First-principles data

| Compound | Space group | Functional | Computed band gap [eV] |
|---|---|---|---|
| AlIrBr6 | C2 | r2SCAN+rVV10 | 2.17 |
| hafnium nitride Hf2N | I4_1/amd | r²SCAN | 0.00 |